Calculated properties

According to DFT (r2SCAN), C on Si's site next to a vacancy of O in α-quartz SiO2 (P3221) (net spin 0 μB at charge 0 and 1 μB at charge -1, in a metastable form at charge -1) (remark: one vibration describes it poorly; from an extrapolated curve; such values missed their lab check) has a dimensionless Huang–Rhys coupling constant S for the defect relaxing in charge state -1 from its charge 0 geometry of 88. At the r²SCAN with HSE06 band edges level, Mg in an interstitial position in ordered ZnSe0.25S0.75 (P-43m, No. 215) (ordered alloy, under the most favorable growth conditions for the defect, Δμ_Mg = -1.39 eV relative to the elemental phase) (remark: a lower state may be missing; the guest may have taken a host atom's site; not checked against measurements) shows a formation energy (charge 0, Fermi level at VBM) of 3.78 eV. At the ωB97M-V/SMD//B3LYP-D4 with no outer waters level, the aqueous equilibrium [Mg(H2O)6]²⁺ + C10H12N2O8⁴⁻ ⇌ [Mg(C10H12N2O8)(H2O)]²⁻ + 5 H2O (ligand, in any protonation state: ethylenediaminetetraacetate) (remark: this method missed its lab check; the method's mean absolute error on like measurements is 9.3 log units) shows a log K for binding at 25 °C of 34.3 and a standard reaction free energy ΔG° at 25 °C of -195.8 kJ mol⁻¹. According to rev-vdW-DF2//r²SCAN+rVV10, the reaction H2O(g) → OH* + H* (dissociative adsorption; OH goes to the In atom and H to the P atom) at two bonded surface atoms (bare In and bare P) on pristine InP(110) (simulation cell of area 1.47 nm²) (remark: not checked against measurements) has an energy of adsorption of the unreacted species (exothermic taken as negative) of -0.85 eV, a reaction energy ΔEr with respect to the isolated reactants of 0.37 eV and a reaction energy from separated reactants to product at the most stable site found of -0.36 eV.